At the optB88-vdW on rev-vdW-DF2 geometries level, an ordered monolayer of the carboxylic acid C5H10O2 (R-COOH → RCOO* + ½ H2, R = butyl) on bare Ni(111) (5.5 molecules per nm², 2 per cell) (remark: not checked against measurements; uncertain by about 0.2 μB) shows a change in the ferromagnetic slab's spin moment on coating of 0.2 μB per molecule.